DFT results

crystal  case  method  remark  d_min(N_ads···Ti_surf), nonbonded [angstrom]
HNMe2 adsorbed on TiN(111), with a full layer of F in the places of the next N  coverage 1.08 × 10¹⁴ cm⁻², molecular state  r2SCAN+rVV10  an idealized termination  3.29